| crystal | symmetry | functional | cell volume per atom [Å3/atom] |
|---|---|---|---|
| Ga2AlInSb4 | Pm | SevenNet-l3i5 (machine-learned potential) | 32 |
| CdZnTe2 | I-42d | PBE | 34 |